1. NbVO5 (space group P4/nmm), at 9 GPa: CHGNet 0.3.0 (machine-learned potential) cell volume per atom 12.9 A^3/atom